{"compound": "conversion of adsorbed Ir(CH2CHCH2)(CO)3 and adsorbed oxygen into adsorbed Ir(CH2CHCH2)(CO)2 and adsorbed CO2 on Ir(211)", "method": "rev-vdW-DF2", "remark": "this method missed its lab check", "activation barrier from the separately adsorbed reactants [eV]": 0.73}